DFT results

Q: What does HSE give for tetragonal Ca1 La1 Y1 Zn1 in I4/mmm?
A: The ΔHf is -0.15 eV/atom.

Q: What does PET-OMat-S+D3(BJ) (machine-learned potential) give for triclinic Cs1 Se3 Si1 in P1̄?
A: The ΔHf is -0.74 eV/atom.